DFT results

[DFT (PBEsol)] SSe2Sr3 in #164: effective mass of electrons = 0.38 m0